Relaxed structures from a DFT study of the aqueous equilibrium [TeCl(OH)3(H2O)2] ⇌ [TeOCl(OH)2(H2O)]⁻ + H2O + H⁺

They can include metastable forms and fragments. Learned potentials proposed many of the starting structures.

A dissolved species (1 Cl, 2 H, 3 O and 1 Te atoms, charge -1, singlet), relaxed in B3LYP-D4 in a continuum of water:
7
pbc="F F F"
Te -0.107 0.325 0.725
Cl 2.43 -0.563 1.47
O 0.724 0.155 -1.095
O -0.83 -1.366 0.904
O -1.702 1.152 -0.23
H 1.623 -0.201 -0.967
H -2.137 0.498 -0.807

A dissolved species (1 Cl, 4 H, 4 O and 1 Te atoms, charge -1, singlet), relaxed in B3LYP-D4 in a continuum of water:
10
pbc="F F F"
Te 0.132 -0.004 -0.605
Cl -0.021 1.326 -3.126
O 0.624 -1.415 0.789
O 1.134 1.365 0.13
O 1.582 -0.957 -1.619
O -1.745 0.654 1.431
H 0.005 -1.336 1.535
H 1.605 -0.551 -2.506
H -2.096 -0.153 1.84
H -1.218 1.07 2.132

A dissolved species (1 Cl, 2 O and 1 Te atoms, charge -1, singlet), relaxed in B3LYP-D4 in a continuum of water:
4
pbc="F F F"
Te -0.288 -0.589 -0.37
Cl -1.147 1.778 -0.019
O 1.4 -0.163 -1.016
O 0.035 -1.026 1.405

A dissolved species with 12 outer waters (1 Cl, 26 H, 15 O and 1 Te atoms, charge -1, singlet), relaxed in B3LYP-D4 in a continuum of water:
43
pbc="F F F"
Te -0.556 -0.184 0.809
Cl -2.706 -2.051 1.152
O 0.462 -1.678 -0.083
O -1.433 0.431 -0.729
O 1.08 0.957 0.636
H -0.154 -2.324 -0.528
H 1.372 1.159 -0.301
O -1.652 2.064 1.974
H -1.035 2.785 1.775
H -2.4 2.188 1.342
O 2.137 1.466 3.07
H 1.841 1.356 2.132
H 3.105 1.5 3.028
O 2.055 -2.798 1.85
H 1.523 -2.444 1.096
H 2.979 -2.667 1.589
O -1.31 -0.942 -3.042
H -1.535 -0.265 -3.717
H -1.371 -0.452 -2.178
O 2.181 -1.811 6.333
H 3.144 -1.883 6.261
H 1.881 -1.538 5.429
O -1.325 -3.256 -1.422
H -1.459 -2.609 -2.145
H -2.011 -3.031 -0.758
O 1.451 -1.063 -2.644
H 1.317 -1.309 -1.703
H 0.521 -1.031 -2.969
O -0.734 2.462 -2.298
H -1.048 3.304 -1.935
H -0.994 1.763 -1.634
O 1.865 1.557 -1.886
H 1.029 2.009 -2.138
H 1.775 0.649 -2.267
O -3.571 1.908 -0.01
H -3.633 2.658 -0.62
H -2.853 1.329 -0.381
O -1.79 1.355 -4.594
H -1.414 1.859 -3.832
H -1.151 1.474 -5.313
O 1.255 -1.059 3.871
H 1.592 -0.17 3.616
H 1.569 -1.667 3.161

A dissolved species with 12 outer waters (1 Cl, 28 H, 16 O and 1 Te atoms, charge -1, singlet), relaxed in B3LYP-D4 in a continuum of water:
46
pbc="F F F"
Te -0.338 0.439 -1.782
Cl -0.654 2.559 -3.671
O 0.312 -1.297 -0.981
O 0.532 1.575 -0.578
O 1.213 0.103 -2.99
O -2.222 0.111 0.341
H -0.312 -1.648 -0.289
H 1.215 0.808 -3.664
H -2.149 -0.848 0.52
H -1.662 0.529 1.042
O -1.177 -2.41 1.013
H -0.942 -3.34 0.774
H -0.526 -2.128 1.702
O 2.578 -1.294 0.558
H 2.935 -0.38 0.453
H 1.787 -1.291 -0.036
O -4.207 1.591 -0.778
H -4.883 1.789 -0.113
H -3.548 1.017 -0.316
O -0.309 1.166 1.969
H 0.098 1.342 1.081
H -0.514 2.057 2.337
O 0.734 -1.292 2.693
H 1.476 -1.33 2.047
H 0.377 -0.382 2.575
O 1.261 -3.777 -1.8
H 2.171 -3.758 -1.423
H 0.931 -2.862 -1.659
O 3.146 1.35 -0.002
H 2.187 1.467 -0.246
H 3.281 1.926 0.766
O -2.807 3.81 -1.652
H -3.327 3.035 -1.328
H -2.249 3.446 -2.37
O -0.541 4.049 -0.051
H -1.392 4.038 -0.55
H -0.133 3.176 -0.275
O -0.392 -4.887 0.092
H 0.146 -5.383 0.728
H 0.251 -4.563 -0.591
O -0.89 3.8 2.62
H -0.823 3.972 1.642
H -1.826 3.925 2.836
O 3.777 -3.454 -0.605
H 3.963 -4.105 0.088
H 3.45 -2.652 -0.124
